Simulation summary

With DFT (r2SCAN), we obtain for a Ga atom (bonded to 4 O; 2.32 Å from the defect) at an O vacancy holding two H (charge +2; as one H on metal and a hydroxyl; the missing O was bonded to 3 In and 1 Ga; nearest metals In at 2.1 Å, In at 2.2 Å, Ga at 2.3 Å, In at 2.4 Å and Ga at 3.4 Å) in InGaZnO4 with an amorphous structure (remark: such values missed their lab check; a learned potential made the glass) a quadrupole coupling C_Q of ⁷¹Ga of -23.1 MHz and a field-gradient asymmetry η of 0.58. With DFT (r2SCAN), we obtain for a Ga atom (bonded to 4 O; 3.21 Å from the defect) at an O vacancy holding two H (charge +2; as one H on metal and a hydroxyl; the missing O was bonded to 3 In; nearest metals In at 1.8 Å, In at 2.3 Å, In at 2.3 Å, In at 3.2 Å and In at 3.6 Å) in amorphous In-Ga-Zn oxide (In:Ga:Zn = 10:1:1) (remark: such values missed their lab check; a learned potential made the glass) a quadrupole coupling C_Q of ⁷¹Ga of 12.2 MHz and a field-gradient asymmetry η of 0.84. Calculations on a Ga atom (bonded to 4 O at 1.79 to 1.88 Å) in a-In–Ga–Zn–O with cation ratio In:Ga:Zn = 1:3:6 (quenched structure 2, no defects) with DFT (r2SCAN) (remark: such values missed their lab check; a learned potential made the glass; the sign means little, as η is near 1) yield a quadrupole coupling C_Q of ⁷¹Ga of -13.3 MHz and a field-gradient asymmetry η of 0.94. With HSE06 on r2SCAN geometries, we obtain for a Ga atom (bonded to 5 O; 3.48 Å from the defect) at an O vacancy holding one H (charge -1; as H on metal; the missing O was bonded to 3 Ga; nearest metals Ga at 1.1 Å, Ga at 1.6 Å, Ga at 2.5 Å, Ga at 3.1 Å and Ga at 3.4 Å) in Ga2O3 with an amorphous structure (remark: such values missed their lab check; a learned potential made the glass; metals trap two of the electrons, and in HSE06 such forms are almost never as stable as charge +1) a quadrupole coupling C_Q of ⁷¹Ga of 14.0 MHz. With DFT (r2SCAN), we obtain for a Ga atom (bonded to 4 O at 1.83 to 1.89 Å) in amorphous In-Ga-Zn oxide (In:Ga:Zn = 4:2:3) (defect-free, quenched sample 5) (remark: such values missed their lab check; a learned potential made the glass) a quadrupole coupling C_Q of ⁷¹Ga of -13.5 MHz and a field-gradient asymmetry η of 0.79. Calculations on a Ga atom (bonded to 4 O; 2.42 Å from the defect) at an O vacancy holding two H (charge +2; as one H on metal and a hydroxyl; the missing O was bonded to 1 In and 2 Ga; nearest metals Ga at 1.6 Å, Ga at 2.0 Å, In at 2.6 Å, Ga at 3.2 Å and Ga at 3.3 Å) in a-In–Ga–Zn–O with cation ratio In:Ga:Zn = 1:4:1 with HSE06 on r2SCAN geometries (remark: such values missed their lab check; a learned potential made the glass) yield a quadrupole coupling C_Q of ⁷¹Ga of 12.0 MHz. Calculations on a Ga atom (bonded to 4 O; 2.95 Å from the defect) at an O vacancy holding one H (charge +1; as H on metal; the missing O was bonded to 2 Ga and 1 Zn; nearest metals Ga at 1.7 Å, Zn at 1.9 Å, Ga at 2.1 Å, Ga at 2.9 Å and In at 3.5 Å) in a-In–Ga–Zn–O with cation ratio In:Ga:Zn = 1:3:2 with DFT (r2SCAN) (remark: such values missed their lab check; a learned potential made the glass) yield a quadrupole coupling C_Q of ⁷¹Ga of 10.8 MHz and a field-gradient asymmetry η of 0.57. With HSE06 on r2SCAN geometries, we obtain for a Ga atom (bonded to 4 O at 1.81 to 1.93 Å) in amorphous In-Ga-Zn oxide (In:Ga:Zn = 2:2:1) (defect-free, quenched sample 1) (remark: such values missed their lab check; a learned potential made the glass) a quadrupole coupling C_Q of ⁷¹Ga of 24.8 MHz.